Simulation summary

N3≡Ga• dangling bond near the Si₃N₄/Al₀.₂₅Ga₀.₇₅N polar-face interfaces, 0.6 Å into the Al0.25Ga0.75N from interface 1, the metal face, (0001), of Al0.25Ga0.75N against Si3N4, total charge 0, reaction: Ga-H + H′2 → Ga-H′ + HH′ by RPBE + transition-state theory with a kT/h prefactor (remark: one path at one site in one model; the bonds that change differ from those named; not checked against measurements) → log₁₀ of the forward reaction rate (s⁻¹) including zero-point energy at 125 °C -0.4, log₁₀ of the forward reaction rate (s⁻¹) including zero-point energy at 400 °C 5.3, decadic logarithm of the ZPVE-corrected rate constant of the reverse reaction in s⁻¹ at 125 °C -0.4, decadic logarithm of the ZPVE-corrected rate constant of the reverse reaction in s⁻¹ at 400 °C 5.3
OH-terminated amorphous SiO₂ (4.1 OH nm⁻²), band of the antisymmetric Si-O stretch of O bonded to two Si (one mode per cell) at the reacting site after the step O-H* + SiH2I2 → O-SiH2I* + HI, 1.5 nm² surface cell by rev-vdW-DF2 (remark: not checked against measurements; one small patch, and a learned potential made the glass; the product may have lower forms) → surface-normal component of the infrared intensity per cell 130 km/mol
Ru(0001) fully covered with fcc-site H, surface Ru atom (bonded to 2 H and 9 Ru, and to O of the adsorbate; level with the adsorbate-free surface's top heavy atom; one of 3 alike) beside reacted MeCHO (turned into C2H5O (with H from the slab, on Ru)), coverage 0.99 × 10¹⁴ cm⁻² by r2SCAN+rVV10 (remark: other products may be lower) → bond length d(Ru-H) 1.88 Å, shortest Ru–Ru bond length 2.63 Å, longest Ru-Ru bond distance 2.75 Å, substrate–adsorbate bond distance d(Ru–O) 2.14 Å
gas-phase reaction SeMe(OEt) → SeMe + OEt by ωB97M(2)//PBE0-D3(BJ) (remark: not checked against measurements) → DH_298 (bond dissociation enthalpy) 229.0 kJ mol⁻¹
low-density a-InGaZnO₄ (ρ = 4.75 g/cm³), Ga atom (neighbours O at 1.80, 1.85 and 1.90 Å; nearest metal Zn at 2.87 Å; 3.84 Å from the defect) with the most spin in its sphere at an O vacancy holding one H (charge 0; as H on metal; the missing O was bonded to 1 Ga and 3 Zn; nearest metals Ga at 1.6 Å, Zn at 1.8 Å, Zn at 2.2 Å, Zn at 3.7 Å and Zn at 3.8 Å) by HSE06 on r2SCAN geometries (remark: not checked against measurements; a learned potential made the glass; this method's Ga and In couplings were 30 to 70% too small in two measured radicals; the isotropic part lacks core polarization; this form is never the stable one in HSE06) → A_iso(⁶⁹Ga) 1786 MHz, smallest-magnitude principal value of the ⁶⁹Ga hyperfine tensor 1715 MHz, intermediate-magnitude principal value of the ⁶⁹Ga hyperfine tensor 1721 MHz, largest-magnitude principal value of the ⁶⁹Ga hyperfine tensor 1921 MHz
the gas-phase dissociation CF3CH=CHCF3⁺ → CF3CHCCF3⁺ + H, parent molecule: (E)-1,1,1,4,4,4-hexafluoro-2-butene by ωB97M-V//ωB97X-D3(BJ) (remark: not checked against measurements) → reaction energy for dissociation at 0 K 3.16 eV
zinc blende GaN with Zn on 2.08% of the cation sites and O on 2.08% of the anion sites, stress-free, one quasi-random Ga47ZnN47O cell by r2SCAN+rVV10 → Bader charge of Ga (average) 1.66 e, Bader charge of Zn (average) 1.12 e, Bader charge of N (average) -1.65 e, Bader charge of O (average) -1.33 e
Si₃₂C₁₆O₄₈H₃₂ supercell representing OSG (SiCOH) with one CH₂ bridge per three oxygen bridges, reaction Si-O + HBr → Si-Br + H-O of one molecule with one Si-O bond, at one 1.62 Å bond picked for a low product, with the attacked Si bonded to 4 O, and the leaving O to 2 Si at an angle of 131° to the bond, at the transition state by r2SCAN+rVV10 (remark: the glass is a bond-switching model; the highest of 2 saddles) → q_Bader(attacked Si) 3.17 e, partial charge (Bader) on the leaving O -1.55 e, AIM charge on the bromine atom from the reactant molecule -0.69 e, atoms-in-molecules (AIM) net charge of the transferred hydrogen 0.68 e
elementary step MoF₅* → MoF₄* + F* on B-covered Mo(110) with 23.2 preadsorbed B atoms per nm², supercell area of 1.12 nm² by harmonic transition-state theory on rev-vdW-DF2 (remark: this method missed its lab check on clean surfaces' barriers; an adsorbed state may be short-lived; a ligand has nearly left the adsorbed molecule; the saddle has no imaginary mode on a rigid slab) → log10 of the reverse rate constant in s⁻¹ at 300 °C, per site at unit coverages 0.5
gas-phase reaction Rh(EtCp)(cod) + H2 → RhH(cod) + EtCpH, cod: 1,5-cyclooctadiene by ωB97M-V//PBE0-D3(BJ) (remark: not checked against measurements) → reaction enthalpy at 298 K 209.9 kJ mol⁻¹, reaction Gibbs energy, Δ_rG, at T = 298 K and p = 1 bar 185 kJ mol⁻¹, reaction Gibbs energy, Δ_rG, at T = 500 K and p = 1 bar 167 kJ mol⁻¹, reaction Gibbs energy, Δ_rG, at T = 700 K and p = 1 bar 151 kJ mol⁻¹
single Ru adatom on the Cu(111) surface whose outermost layer is one-quarter Sn by GGA-PBEsol (remark: the same calculation in r2SCAN+rVV10 missed its lab check on metal adatoms; functionals disagree on its spin; the added element's arrangement is assumed) → adsorption energy relative to the free atom (negative = bound) -4.717 eV
Ir(111), with a quarter layer of O in fcc hollows (2×2), Mo atom (bonded to 5 C and O, and to O of the surface) of intact adsorbed Mo(CO)6, coverage 0.98 per nm² by RPBE ΔSCF on r2SCAN+rVV10 geometries (remark: its lab check passed, but had no case like this; partly dissociated, with a bond stretched by over 18%; its calibration, in a metal, may not carry over; at best metastable, as a reacted form is lower; a bond of the surface opens; less sure for a transition metal in a compound) → E_B(Mo 3d5/2) (E_F = 0, calibrated to one experimental line) 228.12 eV
reaction cyclo[CH(SiH2)CHCHCHCH]* → (Cp)* + SiH2* on Si-terminated ZrSi2(021) (axes c < a < b) by harmonic transition-state theory on r2SCAN+rVV10//rev-vdW-DF2 (remark: the same calculation in rev-vdW-DF2 missed its lab check on barriers) → log10 of the forward rate constant in s⁻¹ at 200 °C 5.3, log10 of the forward rate constant in s⁻¹ at 300 °C 6.8, log10 of the forward rate constant in s⁻¹ at 400 °C 7.8, log10 of the reverse rate constant in s⁻¹ at 300 °C, per site at unit coverages 3.8
monoclinic Ga₂O₃, point defect Mn_{Ga}, charge +1, spin 3/2, on the Ga site with 6 O at a mean 2.00 Å, about Cs symmetry, nucleus: O with 2 Ga at 1.87 to 2.00 Å and 1 Mn at 1.88 Å, 1.88 Å from the atom with the most spin, mean of 2 alike by PBEsol on HSE06 geometries → isotropic hyperfine parameter a for ¹⁷O -0.96 MHz, anisotropic ¹⁷O hyperfine coupling constant b (A∥ = a + 2b) 3.63 MHz, e²qQ/h for ¹⁷O 5.32 MHz, N↑ − N↓ in the atom's Voronoi cell 0.059 electrons
bimolecular gas-phase abstraction step H + Nb(CH₃)₃Cl₂ → Nb(CH₃)₃Cl + HCl by CCSD(T)//ωB97X-D3(BJ) (remark: the same calculation in ωB97M-V missed its lab check on transition metals' reaction enthalpies) → enthalpy of reaction at 298 K -50.9 kJ mol⁻¹
Si, nearest-neighbor S_{Si}–B_{Si} pair, spin-1/2 defect with charge 0 in a roughly C_3v configuration by r2SCAN on HSE06 geometries (remark: probably depends on the cell's size) → combined contribution of all boron atoms to the net spin magnetisation 0.28 electrons, combined contribution of all sulfur atoms to the net spin magnetisation 0.02 electrons, combined contribution of all silicon atoms to the net spin magnetisation 0.69 electrons
gas-phase negative ion formation via e⁻ + GeFI → GeI + F⁻ by PBE0-D3(BJ)//ωB97X-D3(BJ) (remark: not checked against measurements) → thermochemical onset at 0 K 1.92 eV
amorphous HfO2 with 6.7 OH per nm², tetrakis(dimethylamido)hafnium adsorbed on a full inhibitor layer of CF3COOH (bound by CF3COOH + OH* → C2O2F3* + H2O; 4.2 per nm²), less one molecule per cell,, 1.19 nm² cell by r2SCAN+rVV10 (remark: one patch of a glass that a learned potential made) → min. d(H···H) between adsorbate and surface 2.05 Å, height of the precursor's Hf relative to the undisturbed layer's topmost non-H atom 0.7 Å, net charge of the adsorbed molecule by Bader charge analysis 0.08 e
an isolated pair of neutral K and Bi atoms, lowest electronic state found, relative to the separate atoms by scalar-relativistic r2SCAN (remark: not checked against measurements; lacks spin-orbit coupling, which matters here) → interatomic potential energy U(r) at r = 1.8 Å 10.85 eV, interatomic potential energy U(r) at r = 2 Å 5.450 eV, interatomic potential energy U(r) at r = 2.2 Å 2.836 eV, interatomic potential energy U(r) at r = 2.4 Å 1.098 eV, interatomic potential energy U(r) at r = 2.6 Å 0.075 eV, interatomic potential energy U(r) at r = 2.8 Å -0.491 eV
Mo (bcc)/ScAl (CsCl prototype) junction with both layers (110)-oriented, bottom layer named first, 9:4 surface-cell coincidence, residual strain ≤ 0.4%, close-packed rows at 19° to those of the preceding crystal by PBEsol + Landauer transport (remark: the same calculation in r2SCAN missed its lab check on sharp joins of pure metals; an idealized interface) → ASR (area-specific resistance) 3.17 fΩ m², average probability that an electron coming from the lower Mo is reflected 83.1 %, mean electron reflection probability for incidence from the upper ScAl 46.7 %, ballistic Landauer conductance per unit area 0.2046 ×10¹⁵ S/m²
the gas-phase reaction Hf(N(CH3)2)3Cp + Si(OH)(NH2)3 → Hf(OSi(NH2)3)(N(CH3)2)3 + CpH, second reactant: a molecular model of a silanol on nitride; surface modeled: silicon nitride by PW6B95-D3(BJ)//ωB97X-D3(BJ) (remark: not checked against measurements; the new group bends back onto the metal, which a surface may not allow) → enthalpy of reaction at 298 K -7.3 kJ mol⁻¹
baddeleyite (ZrO₂), point defect W_{Zr} by HSE → zero-phonon line energy E_ZPL for capture of a hole by the defect with charge +1 2.97 eV, lattice relaxation energy for hole capture by the +1 charge state 0.89 eV, mean phonon energy of the q → q + 1 hole-capture transition with q = +1 80 meV, HR factor S, lower limit (h⁺ capture, charge state +1) 11.1, ΔE_b (classical, nonradiative hole capture, q = +1) 1.21 eV, PL peak position for radiative hole capture by the +1 charge state 2.08 eV
ZrHfO₄ in Pc, point defect Fe_{Hf}, polar orthorhombic phase, Hf and Zr in alternate (001) planes, charge +2, spin 2, about C1 symmetry, nucleus: O with 1 Fe at 1.79 Å, 1 Zr at 2.53 Å and 1 Hf at 2.78 Å, 1.79 Å from the atom with the most spin by HSE (remark: a lower, rearranged state exists; the ground state is unsure) → ¹⁷O HFC principal value A_ii (lowest in magnitude) -2.88 MHz, principal component of A(¹⁷O) with the second-largest magnitude 16.8 MHz, ¹⁷O principal hyperfine coupling constant (largest in magnitude) -64.8 MHz, core spin-polarisation contribution to A_iso(¹⁷O) 26.5 MHz
the aqueous conversion of [Co(HPO4)(H2O)5]⁺ (octahedral, singlet, ligand bound by 1 phosphoryl O, protonated at phosphoryl O) to [Co(H2PO4)(OH)(H2O)4]⁺ (octahedral, singlet, ligand bound by 1 phosphoryl O, protonated at phosphoryl O ×2), balanced by liquid water; ligand, in any protonation state: phosphate by ωB97M-V/SMD//B3LYP-D4 with no outer waters (remark: not checked against measurements) → change in standard Gibbs free energy at 25 °C -10.3 kJ mol⁻¹